According to LDA (VWN), rhombohedral ScSI in R-3m has a harmonic mean of the directional hole effective masses of 0.718 m₀.

According to HSE06, rhombohedral Pd3Te2 in R32 has a density of states N(E) averaged over approximately E_F ± 0.2 eV of 0.278 states/eV per atom.

At the PET-MAD-S 1.6 (machine-learned potential) level, trigonal ZrV3In2C2 in P3m1 shows a mean atomic volume of 14.5 Å3/atom.

According to GFN1-xTB (tight binding), orthorhombic Ti2N in Cmcm (remark: doubtful: it relaxed to a cell whose proportions differ from the given one's by over 8%; without LO-TO splitting) has a highest phonon wavenumber at q = 0 (without LO–TO splitting) of 353 cm^-1.

At the BEEF-vdW level, hexagonal Ti4PN2S in P-6m2 shows a density of states N(E) averaged over approximately E_F ± 0.2 eV of 0.418 states/eV per atom.

According to r2SCAN, tetragonal YSi2NbO8 in I-4m2 has an average electron effective mass of 2.39 m₀.

According to r2SCAN, monoclinic Ti8ZnPt3 in C2/m has a formation enthalpy of -0.62 eV/atom.

According to LDA, tetragonal WNiCu2 in P4mm has a density of states N(E) averaged over approximately E_F ± 0.2 eV of 0.588 states/eV per atom and an average Fermi velocity of 4.310 10⁵ m/s.

According to PBEsol, MgHgS2 in P-4m2 (at 4 GPa) (remark: without LO-TO splitting) has a highest phonon wavenumber at q = 0 (without LO–TO splitting) of 391 cm^-1.

According to PBEsol+U+SOC, tetragonal ScIr2Ga2 in I4/mmm has a density of states N(E) averaged over approximately E_F ± 0.2 eV of 0.564 states/eV per atom.

At the r2SCAN0 level, α-Zn2V2O7 in C2/c (+1% biaxial strain in the (001) plane) shows a calculated E_g (direct) of 5.223 eV.

According to HSE06, gupeiite (Fe3Si) (-1.2% uniaxial deformation along [110]) has a net magnetic moment μ of 2.04 μ_B/atom. Experiment gives unstrained Fe3Si (DO3, Fm-3m) a saturation moment per atom of 1.2 μB (extrapolated to 0 K).

According to HISS, tetragonal KAlSiO4 in I-4 has a calculated E_g (direct) of 7.390 eV.

At the HSE06 level, tetragonal Li2GeMoN4 in I-4 (ε_biax = +1% in the (001) plane) (remark: without LO-TO splitting) shows a highest phonon wavenumber at q = 0 (without LO–TO splitting) of 959 cm^-1.

At the HSE06 level, tetragonal Nb2RuAg in P4/mmm (at the lattice parameters of Nb2RuNi) shows a lowest optical phonon frequency at Γ (imaginary shown as negative) of 166.7 cm^-1.

According to r2SCAN, defect chalcopyrite ZnGa2Te4 in I-4 has a mean atomic volume of 30.8 Å3/atom.

At the mBEEF level, tetragonal IrPt3 in P4/mmm shows an average Fermi velocity of 3.682 10⁵ m/s.

According to r2SCAN, tetragonal ScCuAg in I4mm has a formation enthalpy of -0.25 eV/atom.

At the PET-OMAD-S (machine-learned potential) level, B11 TiAu shows a bulk elastic modulus of 150 GPa.

At the r2SCAN level, full-Heusler TaFe2Al in Fm-3m (ε_biax = +0.8% in the (110) plane) shows a mean atomic volume of 12.8 Å3/atom.

According to MACE-MPA-0 (machine-learned potential), cubic NaYRuH6 in F-43m has a bulk elastic modulus of 81 GPa.

According to r2SCAN, trigonal InGa4AlSb6 in P3m1 (-3% uniaxial deformation along [11-20]) has a mean atomic volume of 29.5 Å3/atom.

At the r2SCAN level, tetragonal CdSiBi2 in I-42d (+1% uniaxial deformation along [100]) shows a unit-cell edge length c of 12.39 angstrom, a mass per unit volume of 6.874 g/cm3, an average nearest-neighbor distance ⟨d_NN⟩ of 2.753 angstrom, a shortest Cd–X distance (X in the first shell) of 2.905 angstrom, a longest Cd–neighbour distance in the first coordination sphere of 2.905 angstrom and a mean strain normal to the load axis of -0.372 %.

According to MACE-MPA-0 (machine-learned potential), Ba2ZrSnO6 in Fm-3m (remark: without LO-TO splitting) has a highest phonon wavenumber at q = 0 (without LO–TO splitting) of 716 cm^-1.